Simulation summary

- Nb8N in P42/mnm, tetragonal, Ta(Nb) (14-fold site), 1 in 32: HSE DOS near E_F (about ±0.4 eV) 0.690 states/eV per atom
- Nb2Al in I4/mcm: r²SCAN DOS near E_F (about ±0.4 eV) 0.671 states/eV per atom
- Y3GeTe2 in C2/m, monoclinic: r²SCAN DOS near E_F (about ±0.4 eV) 0.333 states/eV per atom
- ZnPd4Sc5 in P4/mmm, tetragonal, V(Pd)^{0} (site 2 of 2), 40-atom cell: r²SCAN+SOC DOS near E_F (about ±0.4 eV) 0.702 states/eV per atom
- AlCuSe2 in R3m, rhombohedral: GGA-PBEsol DOS near E_F (about ±0.4 eV) 0.117 states/eV per atom
- ReMo4S9Te in Cm, monoclinic: rVV10 DOS near E_F (about ±0.4 eV) 0.495 states/eV per atom, spin polarisation of the electronic states near the Fermi level 4.13 %, largest atomic spin magnetic moment 0.272 Bohr magnetons
- Pd2Pt2Ca2P3 in I-4m2, tetragonal, Ca(Pt)^{0}, 36-atom cell: HSE DOS near E_F (about ±0.4 eV) 0.250 states/eV per atom
- Rh2OsFeLa4Si8 in Cm, monoclinic: MS1 DOS near E_F (about ±0.4 eV) 0.367 states/eV per atom
- Zn2PtCo in P4/mmm, tetragonal, V(Co)^{0}, 32-atom cell: r²SCAN+rVV10 DOS near E_F (about ±0.4 eV) 0.342 states/eV per atom, spin polarisation of the electronic states near the Fermi level -23.43 %, total spin magnetic moment of the cell 10.08 Bohr magnetons, largest atomic spin magnetic moment 1.697 Bohr magnetons
- Ti6V2CN3 in Cm: r²SCAN DOS near E_F (about ±0.4 eV) 0.615 states/eV per atom
- TiAu9 in C2/m: r²SCAN+SOC DOS near E_F (about ±0.4 eV) 0.438 states/eV per atom
- ordered Sr1.5Ca0.5Zn in P4/mmm, tetragonal: r²SCAN DOS near E_F (about ±0.4 eV) 0.824 states/eV per atom
- Ti2MoRh9 in P4/mmm: r²SCAN+SOC DOS near E_F (about ±0.4 eV) 0.667 states/eV per atom
- ZrSc2S3 in P63/mmc, hexagonal, S(i)^{0}, 36-atom cell: DFT-LDA DOS near E_F (about ±0.4 eV) 0.511 states/eV per atom
- Nb2Ta4HfC7 in P-1, triclinic, H(i)^{0}, 28-atom cell: r²SCAN+SOC DOS near E_F (about ±0.4 eV) 0.264 states/eV per atom
- Ag2AuGeSe4 in I-4, tetragonal, Li(Ag) (site 2 of 2), 1 in 8: GGA-PBEsol DOS near E_F (about ±0.4 eV) 0.474 states/eV per atom